rhombohedral TiVO$_{3}$ (space group R32), neutral Ti-on-vanadium antisite defect, periodic cell with 40 atoms by TM => net spin moment of the cell 1 μB, largest spin moment on one atom 1.924 μB